{"compound": "zinc-blende TaC(110) slab", "system": "10.2 Å thick", "method": "GGA-PBEsol", "γ_surf [J/m2]": 2.47, "measured": "TaC (phase not stated): mean surface energy 1.29 J/m² (1373 K)"}
{"compound": "orthorhombic Nb₂AsP(010) slab", "space_group": "Imm2", "system": "3.4 Å thick", "method": "PW91", "remark": "doubtful: the gap is so narrow that the bands may be crossed or inverted", "computed Eg [eV]": 0.06}
{"compound": "rhombohedral FeNi(101̄0) slab", "space_group": "R3̄m", "system": "3.6 Å thick", "method": "MACE-MPA-0 (machine-learned potential)", "γ_surf [J/m2]": 2.13}
{"compound": "PdNiSi4", "space_group": "R-3m", "system": "(11-20) surface, 7.9 Å film", "method": "r²SCAN", "vacuum work function [eV]": 4.69}
{"compound": "KHS", "space_group": "P21/m", "system": "(010) surface, 9.7 Å film", "method": "GGA-PBEsol", "ionization potential [eV]": 4.94}
{"compound": "orthorhombic GaTeCl", "space_group": "Pnnm", "system": "2D sheet, 1 layer thick", "method": "r²SCAN+D3(BJ)-ATM", "computed Eg [eV]": 2.73}
{"compound": "rock-salt SnSe(001) slab", "space_group": "Fm3̄m", "system": "17.8 Å thick", "method": "GGA-PBEsol", "γ_surf [J/m2]": 0.23}
{"compound": "BaSr2Ti3O9", "space_group": "P-3m1", "method": "GGA-PBEsol", "remark": "doubtful: it includes the strain energy of another functional's geometry", "ΔH_mix relative to BaTiO₃ (Pm3̄m) and SrTiO₃ (Pm3̄m) [meV/atom]": 4.079}
{"compound": "tetragonal TiN", "space_group": "I4/mmm", "system": "neutral N-site vacancy, 54-atom simulation cell, +0.75% equibiaxial strain parallel to (001)", "method": "r²SCAN", "remark": "doubtful", "near-Fermi-level density of states (DOS, window half-width ≈ 0.4 eV) [states/eV per atom]": 0.424}
{"compound": "rhombohedral ZrSiC₂", "space_group": "R3m", "method": "PET-MAD-S 1.6 (machine-learned potential)", "average volume per atom [Å3/atom]": 13.4}
{"compound": "monoclinic GaAlIn₂N₄", "space_group": "Pm", "method": "DFT-LDA", "ΔH_mix relative to InGaN₂ (Pmn21) and InAlN₂ (Pmn21) [meV/atom]": 1.252}
{"compound": "rhombohedral GeCr₂SiTe₆", "space_group": "R3", "system": "2D sheet, 3 monolayers", "method": "MACE-MPA-0+D3(BJ) (machine-learned potential)", "energy of cleavage [J/m2]": 0.47}
{"compound": "cubic AlPdLi₂(110) slab", "space_group": "F4̄3m", "system": "4.3 Å thick", "method": "GGA-PBEsol", "remark": "doubtful", "near-Fermi-level density of states (DOS, window half-width ≈ 0.2 eV) [states/eV per atom]": 0.399}
{"compound": "tetragonal rutile VO₂(100) slab", "system": "6.8 Å thick", "method": "GGA-PBE", "near-Fermi-level density of states (DOS, window half-width ≈ 0.2 eV) [states/eV per atom]": 0.845}
{"compound": "trigonal Ge₂SbGaTe₄Se", "space_group": "P3m1", "system": "Bi on the Sb site, 1 out of 4", "method": "DFT-LDA", "computed energy of the lowest unoccupied state relative to the highest occupied state [eV]": 0.000}
{"compound": "tetragonal GaTlSeTe(100) slab", "space_group": "P4/mbm", "system": "4.2 Å thick", "method": "GGA-PBE", "γ_surf [J/m2]": 0.16}